DFT results

Ta2RhCu5 (Amm2)
functional: LDA
remark: doubtful: it includes the strain energy of another functional's geometry
formation energy: 0.03 eV per atom

NbNiPt (Pmmm), 1 + 1 superlattice
functional: WC
remark: doubtful: it includes the strain energy of another functional's geometry
formation energy: -0.51 eV per atom

Cs4Cd4P2BiSb (P4mm), 2/2 superlattice
functional: GGA-PBEsol
formation energy: -0.33 eV per atom

Cu2AlGaO4 (P2/c), 2/2 superlattice
functional: GGA-PBEsol
formation energy: -1.74 eV per atom

Pb2CdSnS4 (P2/m)
functional: GGA-PBEsol
formation energy: -0.51 eV per atom

antiperovskite Lu3AlC (Pm-3m)
functional: MS2
remark: doubtful: it includes the strain energy of another functional's geometry
formation energy: -0.49 eV per atom

MnCoFe2Al8 (P4/mmm), 2/2 superlattice
functional: PET-OMat-S (machine-learned potential)
formation energy: -0.35 eV per atom

alpha-AgGaO2 (R-3m)
functional: SevenNet-l3i5 (machine-learned potential)
formation energy: -1.24 eV per atom

Ta2Mo2CoIrRh2 (Pmmm), 2/2 superlattice
functional: PET-OMat-S (machine-learned potential)
formation energy: -0.29 eV per atom

SnZnTe2 (P6_3mc)
functional: LDA
formation energy: -0.19 eV per atom

Nb5V5Cr2 (Pmmm), 1 + 1 superlattice
functional: optB86b-vdW
remark: doubtful: it includes the strain energy of another functional's geometry
formation energy: 0.08 eV per atom

Cr4AlGa (P4/mmm), 1 + 1 superlattice
functional: rSCAN
remark: doubtful: it includes the strain energy of another functional's geometry
formation energy: 0.21 eV per atom

HfRuGe (P-6m2)
functional: RPA@r2SCAN
formation energy: -0.54 eV per atom

Cr4In (I4/m)
functional: AM05
remark: not the ground state; doubtful: it includes the strain energy of another functional's geometry
formation energy: 0.31 eV per atom

HfZrW2Si2 (Fmm2)
functional: HSE
formation energy: -0.44 eV per atom

L12 TiIr3
functional: SevenNet-l3i5 (machine-learned potential)
formation energy: -0.72 eV per atom